Computed values

In2Ga2P3As (space group I-4m2, No. 119)
functional: PBEsol
formation energy: -0.25 eV per atom

BaIrO2 (barium iridium oxide) (space group Cmcm, No. 63), +1% (010) biaxial strain
functional: r2SCAN
lattice parameter a: 5.743 angstrom
lattice constant b: 9.347 angstrom
c: 5.207 angstrom
density: 8.592 g cm⁻³
average nearest-neighbor distance: 2.206 angstrom
minimum first-shell distance around O: 2.032 angstrom

Ni-Al compound Ni2Al3 (space group I4/mmm, No. 139)
functional: WC
volume: 12.5 Å³ per atom

CoSr3C3P2N (space group Pm, No. 6)
functional: r2SCAN
remark: doubtful
hole effective mass (harmonic mean over directions): 0.744 m_0

Nb-Zr-W compound Nb3Zr2W3 (space group Immm, No. 71)
functional: PBEsol
volume: 17.6 Å³ per atom

Co-Pb compound Co7Pb (space group I4/mmm, No. 139)
functional: PBEsol
bulk modulus K: 183 GPa

V4FeO4 (vanadium iron oxide) (space group I4/m, No. 87)
functional: r2SCAN
volume: 10.3 Å³ per atom

Hf2Zr3S7Se3 (space group P3m1, No. 156), in the Zr3Pt2S7Se3 lattice
functional: HSE06+D3(BJ)
calculated E_g^dir: 1.443 eV

YScCu2O4 (yttrium scandium copper oxide) (space group P-3m1, No. 164)
functional: PBEsol
frequency of the lowest Γ-point optical mode (negative values denote imaginary frequencies): 42.87 1/cm
direction-averaged optical dielectric constant: 5.552
n_avg (long-wavelength limit, mean over directions): 2.356
signed birefringence (n_ε − n_ω): -0.148

W-Pt compound WPt7 (space group I4/mmm, No. 139)
functional: MACE-MPA-0 (machine-learned potential)
bulk modulus K: 269 GPa

CsNpCuS3 (space group Cmcm), +3% uniaxial strain along [010]
functional: PBEsol
density of states within about 0.4 eV of the Fermi energy: 0.996 states/eV per atom
spin polarization near the Fermi level: 99.99 %
largest single-site spin moment (m_max): 2.922 μ_B
strain energy: 2.749 meV atom⁻¹
uniaxial stress σ (positive in tension): 1.203 GPa

Ru-Al-Sn compound Ru6Al5Sn (space group Cmmm, No. 65)
functional: PET-OMat-S (machine-learned potential)
formation energy: -0.53 eV per atom